Computed values

With r2SCAN ΔSCF on r2SCAN+rVV10 geometries, we obtain for a C atom (in CH2O2; bonded to H and 2 O, and to C of the surface) of reacted HCOOH (turned into C2H5O2 (with CH3 from the slab, on Si)) on CH$_{3}$-functionalized a-SiO$_{2}$ with 4.1 Si-CH$_{3}$ sites per nm² (coverage 0.69 × 10¹⁴ cm⁻²) (remark: its lab check passed, but had no case like this; one small patch, and a learned potential made the glass; other products may be lower) a C 1s core-level binding energy (CLBE, from the surface's pre-adsorption vacuum level, aligned to one measured peak) of 293.25 eV.
With PBEsol ΔSCF on r2SCAN+rVV10 geometries, we obtain for a C atom (in C5H7O2; bonded to H and 2 C) of reacted acetylacetone (enol) (split into C5H7O2 (on Hf) and H (on O)) on bare monoclinic-phase HfO$_{2}$ (-111) substrate (coverage 0.76 × 10¹⁴ cm⁻²) (remark: its lab check passed, but had no case like this; other products may be lower) a C 1s core-level binding energy (CLBE, from the surface's pre-adsorption vacuum level, aligned to one measured peak) of 289.64 eV.
With r2SCAN ΔSCF on r2SCAN+rVV10 geometries, we obtain for a C atom (in C5H7CuO2; bonded to 3 H and C; C-C 1.50 Å) of the adsorbed product of the step Cu(acac)2 → Cu(acac)* + acac* on uncovered (0001) face of ruthenium (coverage 0.99 × 10¹⁴ cm⁻²) (remark: its lab check passed, but had no case like this; the product may have lower forms) a C 1s binding energy (referenced to the Fermi level, calibrated to one measured line) of 285.01 eV.
With PBEsol ΔSCF on r2SCAN+rVV10 geometries, we obtain for a C atom (in C4H10Al; bonded to 3 H and C; one of 2 alike) of the adsorbed product of the step O-H* + AlEt3 → O-AlEt2* + C2H6 on hydroxylated α-Al$_{2}$O$_{3}$(0001) (15.3 bridging OH/nm²) (coverage 0.73 × 10¹⁴ cm⁻²) (remark: its lab check passed, but had no case like this; the product may have lower forms) a C 1s core-level binding energy (CLBE, from the surface's pre-adsorption vacuum level, aligned to one measured peak) of 288.79 eV.